Relaxed structures from a DFT study of the recoil ejection of O from the surface of initially bare Ru(10-10), then modified (added O: 17.4 per nm²)

They can include metastable forms, forms that only their symmetry keeps from distorting, and reference structures, such as a clean host or a free molecule. Many lattices were held, and may come from another functional. Learned potentials proposed many of the starting structures, and made any amorphous part.

A slab (16 O and 64 Ru atoms), relaxed in r2SCAN with the first 16 atoms held:
80
Lattice="10.788 0 0 0 8.5036 0 0 0 23.8" pbc="T T F"
Ru 0 1.063 2
Ru 2.697 1.063 2
Ru 5.394 1.063 2
Ru 8.091 1.063 2
Ru 0 5.315 2
Ru 2.697 5.315 2
Ru 5.394 5.315 2
Ru 8.091 5.315 2
Ru 1.349 3.189 2.779
Ru 4.045 3.189 2.779
Ru 6.742 3.189 2.779
Ru 9.44 3.189 2.779
Ru 1.349 7.441 2.779
Ru 4.045 7.441 2.779
Ru 6.742 7.441 2.779
Ru 9.44 7.441 2.779
Ru 1.349 1.059 4.273
Ru 4.045 1.059 4.273
Ru 6.743 1.059 4.273
Ru 9.439 1.059 4.273
Ru 1.35 5.31 4.29
Ru 4.044 5.31 4.29
Ru 6.744 5.31 4.29
Ru 9.438 5.31 4.29
Ru 0 3.199 5.095
Ru 2.697 3.195 5.098
Ru 5.394 3.199 5.095
Ru 8.091 3.196 5.098
Ru 0 7.435 5.07
Ru 2.697 7.431 5.068
Ru 5.394 7.435 5.07
Ru 8.091 7.431 5.068
Ru 2.697 1.041 6.599
Ru 8.091 1.041 6.599
Ru 0 1.054 6.593
Ru 5.394 1.055 6.593
Ru 2.697 5.345 6.684
Ru 8.091 5.345 6.683
Ru 0 5.358 6.658
Ru 5.394 5.358 6.658
Ru 1.335 3.147 7.358
Ru 4.059 3.148 7.358
Ru 6.729 3.148 7.358
Ru 9.453 3.148 7.358
Ru 1.341 7.456 7.434
Ru 4.053 7.456 7.434
Ru 6.735 7.456 7.434
Ru 9.447 7.456 7.434
Ru 1.338 1.106 9.019
Ru 4.056 1.106 9.019
Ru 6.732 1.106 9.019
Ru 9.45 1.106 9.019
Ru 1.402 5.35 9.064
Ru 3.992 5.35 9.064
Ru 6.795 5.349 9.064
Ru 9.386 5.35 9.064
O 1.328 3.225 9.387
O 4.066 3.225 9.387
O 6.722 3.225 9.387
O 9.46 3.225 9.387
Ru 0 7.42 9.913
Ru 5.394 7.42 9.913
Ru 2.697 7.511 9.901
Ru 8.091 7.511 9.9
O 2.697 0.924 10.442
O 8.091 0.924 10.442
O 0 0.894 10.467
O 5.394 0.894 10.467
Ru 0 3.909 10.717
Ru 5.394 3.909 10.717
Ru 2.697 5.56 11.366
Ru 8.091 5.56 11.367
O 1.395 7.129 11.352
O 3.999 7.129 11.352
O 6.789 7.129 11.352
O 9.393 7.128 11.352
O 1.382 4.33 11.836
O 4.012 4.33 11.836
O 6.776 4.33 11.836
O 9.406 4.33 11.836
